Computed values

According to r²SCAN+rVV10, As1 I1 Sr1 Zn1 in R-3m has a calculated minimum vertical gap between the valence and conduction bands of 0.77 eV and a calculated energy gap including spin-orbit interaction of 0.66 eV. At the r²SCAN+rVV10 level, Pd3 Pt1 Te8 in C2/m shows an area-normalized exfoliation energy of 36.2 meV Å⁻², an energy cost per atom of exfoliating a layer of 171 meV/atom and a monolayer ionization potential of 4.77 eV. At the HSE06 level, Sn(Sb) in Br2 La1 S2 Sb1 in P21/c (site 4e at 0.23 0.66 0.95) shows a (−/+) charge transition level above the VBM of 1.05 eV and a (−/+) charge transition level below the CBM of 1.93 eV. According to r²SCAN+rVV10 with HSE06 band edges, In(Cd) in ordered Mg0.4Cd0.6Te0.2S0.8 in I-4m2 (site 4e at 0 0 0.19, in the growth that favours it most) (remark: further charges may be stable) has a formation energy in the +1 charge state with the Fermi level at the valence band maximum of -0.80 eV and a formation energy in the -1 charge state with the Fermi level at the valence band maximum of 2.62 eV. At the r²SCAN+rVV10 with HSE06 band edges level, O(Br) in Br9 Rb1 Ti2 in P2/c (site 2f at 0.5 0.46 0.25) shows a (−/0) charge transition level above the VBM of 1.16 eV and a (−/0) charge transition level below the CBM of 1.53 eV. According to r²SCAN, the Ga1 La2 Rh2 (001) surface in Cmce (top layer a half layer of La, then 2 Rh) has a workfunction of 2.70 eV. According to r²SCAN+rVV10, a randomly mixed alloy of Hf0.619Cr0.381Se2 in P-3m1 has a ⟨dNN(Hf–Se)⟩ of 2.65 Å and a ⟨dNN(Cr–Se)⟩ of 2.54 Å. According to r²SCAN, Zn on Si's site next to a vacancy of Si in diamond cubic Si in Fd-3m has a (−/0) charge transition level above the VBM of 0.51 eV and a (2−/−) charge transition level above the VBM of 0.76 eV. According to HSE06, the ordered AlAs0.5P0.5 (102) surface in I-42d (top layer Al2AsP, then Al2AsP, from the bulk band edges) has a VBM depth below vacuum of 5.99 eV. At the r²SCAN level, neutral V(C) in C2 Cr1 Sc1 in P63/mmc (C-rich) shows a defect formation energy without geometry optimisation of 1.36 eV and a total magnetic moment change ΔM of 1.2 Bohr magnetons. According to r²SCAN, the Ca1 La1 Mg1 Zn1 (100) surface in P4mm (top layer a half layer of MgZn, then CaLa) has a workfunction of 3.25 eV. At the r²SCAN+rVV10 with HSE06 band edges level, Si(As) in As1 Sr1 in P-62m (site 2e at 0 0 0.3) shows a number of unpaired electrons per defect of charge +1 of 2 and a number of unpaired electrons per defect of charge -1 of 0.00. According to r²SCAN, the C1 Ti2 (10-14) surface in R-3m (top layer C1 Ti2, then C1 Ti2) has a direction-averaged surface stress (tensile positive) of 1.7 N/m. At the r²SCAN level, the N8 Si6 Sr1 (110) surface in Imm2 (top layer a half layer of Sr, then N) shows a calculated band gap at the surface of 2.90 eV. According to r²SCAN, a dilute Al impurity in N1 V8 in P42/mnm (remark: it replaces V; with a chemical potential of -0.03 eV for the replaced atom) has a ΔH_sol (elemental solute reference) of -0.46 eV. At the r²SCAN level, the (10-10) surface of FeCo3Ga2 in P-3m1 (ending in Co2Ga2 over FeCo2Ga) shows a workfunction of 4.54 eV. At the r²SCAN with HSE06 band edges level, V(N) in wurtsalt ZnZrN2 in P3m1 (site 1c at 2/3 1/3 0.19) (remark: further charges may be stable) shows an emission FWHM at room temperature for electron capture in charge state +2 of 0.46 eV. At the r²SCAN with HSE06 band edges level, interstitial O in beta-Zn2P2O7 in C2/m (in the growth that favours it most) (remark: further charges may be stable) shows a formation energy for EF in the middle of the band gap of 1.64 eV. At the r²SCAN with HSE06 band edges level, Pr vacancy in NaPr(SeO4)2 in P-1 shows a zero-phonon energy for electron capture at a centre of charge -2 of 2.89 eV, a reorganization energy for electron capture by the q = -2 defect of 1.39 eV, a ⟨ħω⟩ (e⁻ capture, initial q = -2) of 72 meV, a lower bound on the Huang–Rhys factor S for electron capture in charge state -2 of 19.3, a classical nonradiative multiphonon (NMP) barrier for electron capture in charge state -2 of 0.40 eV and a vertical emission energy for radiative electron capture by the -2 state of 1.50 eV. At the r²SCAN+rVV10 with HSE06 band edges level, S(Ge) in Ge1 Pd1 S3 in C2/m (remark: further charges may be stable) shows a (0/+) charge transition level above the VBM of 0.99 eV and a (0/+) charge transition level below the CBM of 1.24 eV. At the HSE06 level, Al on Zn's site in 4H-ZnS in P63mc (site 2a at 0 0 0) shows a (0/+) charge transition level above the VBM of 3.37 eV and a (0/+) charge transition level below the CBM of 0.04 eV. When ZnS (phase not stated) is measured, the defect level below the conduction band is 74 meV (for Al, donor, cation site) and the defect level below the conduction band is 0.074 eV (single crystal, for Al, shallow donor, thermal ionisation energy). At the r²SCAN with HSE06 band edges level, Ni(Pb) in B2 O5 Pb2 in P1 (site 1a at 0.75 0.49 0.17) shows a zero-phonon line (ZPL) for hole capture at q = -1 of 3.01 eV, a reorganisation energy λ for hole capture by a centre of charge -1 of 1.25 eV, an average phonon energy ⟨ħω⟩ for hole trapping at a defect of charge -1 of 39 meV, a lower bound on the HR factor for hole capture at charge -1 of 32.3, a classical nonradiative hole-trapping barrier (defect charge -1 before capture) of 0.62 eV and an emission peak energy for radiative hole capture in charge state -1 of 1.76 eV. According to r²SCAN, a neutral Ti vacancy in HfTi3Se in Pnma (site 4c at 0.42 0.25 0.72, Ti-rich) has an E_form of 1.48 eV. At the HSE06 level, the (010) surface of Ag2TeS3 in Cc (ending in S over Ag and S, from the bulk band edges) shows a VBM depth below vacuum of 5.94 eV. According to HSE06, F(Se) in chalcopyrite CuAlSe2 has a (−/+) charge transition level above the VBM of 1.64 eV and a (−/+) charge transition level below the CBM of 0.64 eV. According to DD-RSH-CAM, Cl on O's site in yavapaiite-type BaGe(PO4)2 in C2/m (site 4i at 0.32 0 0.88) has a (−/+) charge transition level above the VBM of 6.09 eV and a (−/+) charge transition level below the CBM of 3.00 eV. At the r²SCAN level, the Ba1 O4 Sr2 Zn1 (130) surface in Cmcm (top layer a half layer of Zn, then Ba) shows an unoccupied surface-state position below the conduction band edge of 0.51 eV and a direction-averaged surface stress (tensile positive) of 1.1 N/m. At the r²SCAN+rVV10 with HSE06 band edges level, V(S) in ordered SrSe0.25S0.75 in C2/m (site 2d at 0 0.5 0.5) (remark: further charges may be stable) shows a (+/2+) charge transition level above the VBM of 1.53 eV, a (+/2+) charge transition level below the CBM of 1.75 eV, a (0/+) charge transition level above the VBM of 2.77 eV and a (0/+) charge transition level below the CBM of 0.50 eV. According to r²SCAN, the O2 Si1 (100) surface in I-43m (top layer a half layer of O, then O, from the bulk band edges) has a VBM depth below vacuum of 10.04 eV. Measurements on O2 Si1 (amorphous) find an ionisation energy of 9.4 eV. According to r²SCAN+rVV10 with HSE06 band edges, Br on Se's site in K4GeSe4 in P-43n (site 24i at 0.1 0.35 0.61, in the growth that favours it most) has a formation energy in the +1 charge state with the Fermi level at the valence band maximum of -0.27 eV, a formation energy in the 0 charge state with the Fermi level at the valence band maximum of 1.35 eV and a formation energy in the -1 charge state with the Fermi level at the valence band maximum of 3.58 eV. At the r²SCAN level, the Mo1 Na2 O8 P1 Y1 (001) surface in Ibca (top layer 2 O, then Mo) shows a specific surface energy of 0.36 J/m2. According to r²SCAN with HSE06 band edges, a vanadium atom occupying a copper lattice site in Ba1 Cu6 Ge2 S8 in Pbcm (site 8e at 0.05 0.0 0.63) (remark: further charges may be stable) has a zero-phonon energy for electron capture at a centre of charge +2 of 1.59 eV, a reorganization energy for electron capture by the q = +2 defect of 0.25 eV, a ⟨ħω⟩ (e⁻ capture, initial q = +2) of 24 meV, a lower bound on the Huang–Rhys factor S for electron capture in charge state +2 of 10.4, a classical nonradiative multiphonon (NMP) barrier for electron capture in charge state +2 of 1.84 eV and a vertical emission energy for radiative electron capture by the +2 state of 1.35 eV.